DFT results

With HSE06, we obtain for the (100) face of monoclinic Ni2Ge3O8 [C2/m, monoclinic] (14.1 Å film) a surface energy σ of 0.53 J m-2.
With HSE06, we obtain for the (100) face of tetragonal Sr2Pd4P3 [I-4m2, tetragonal] (8.4 Å film) (remark: doubtful: it includes the strain energy of another functional's geometry) a surface energy σ of 1.10 J m-2.
Calculations on the (110) face of monoclinic Sr4Cu2Al3 [C2/m, monoclinic] (11.7 Å film) with HSE06 (remark: doubtful: it includes the strain energy of another functional's geometry) yield a surface energy σ of 0.70 J m-2.
Calculations on the (11-20) surface of Hf3ZrBi2P2 [P3m1] (5.7 Å film) with HSE06 (remark: doubtful: it includes the strain energy of another functional's geometry) yield a surface energy σ of 1.46 J m-2.
With PBEsol, we obtain for the (001) face of orthorhombic Ca2CdO3 [Immm, orthorhombic] (20.0 Å film) a surface energy σ of 1.52 J m-2.
Calculations on the (110) face of tetragonal VPd [P4/mmm, tetragonal] (7.5 Å film) with MEAM (force field) yield a surface energy σ of 2.40 J m-2.
Calculations on the (100) surface of HfCoSi [P4/nmm] (9.2 Å film) with HISS (remark: doubtful: it includes the strain energy of another functional's geometry) yield a surface energy σ of 2.83 J m-2.
With PBEsol, we obtain for the (100) surface of BaSrAu4 [Immm] (4.7 Å film) a surface energy σ of 0.72 J m-2.